| compound | symmetry | case | method | remark | result |
|---|---|---|---|---|---|
| Cd1 Pb1 S2 | Pmn2₁, orthorhombic | - | DFT-PBEsol | doubtful: it includes the strain energy of another functional's geometry | ΔH_f -0.50 eV per atom |
| Nb1 O6 Sb1 Sr2 | Amm2, orthorhombic | - | DFT (r2SCAN) | - | calculated smallest direct gap 3.019 eV |
| Br2 F2 Sn1 | Cmmm, orthorhombic | -2.4% biaxial strain parallel to (010) | rVV10 | - | volume 27.1 Å³ per atom |
| cuprite-type Ag₂O | - | - | r2SCAN+D3(BJ) | - | elastic modulus C11 87.70 GPa; elastic modulus C12 87.67 GPa; elastic modulus C44 -2.39 GPa |